When Fe substituting for Si (next to 8 Mo and 2 Si) in Mo5Si3 [C2/c] (1 in 12) is calculated with DFT (r2SCAN), the substitution energy is 1.59 eV.
When Bi substituting for Cd in K2CaCdSb2 [P-4m2] (1 in 4) is calculated with r2SCAN+D4, the substitution energy is 1.45 eV.
When substitutional Mo on the Fe site in Fe₆CaGe₆ [#191] (1 of 18 replaced) is calculated with DFT-PBEsol (remark: doubtful), the substitution energy is 0.62 eV.
When substitutional Cd on the Mg site (site 2 of 3) in Cu₂LaMg₆ [#123] (1 of 24 replaced) is calculated with r2SCAN+SOC (remark: doubtful: it includes the strain energy of another functional's geometry), the substitution energy is -0.31 eV.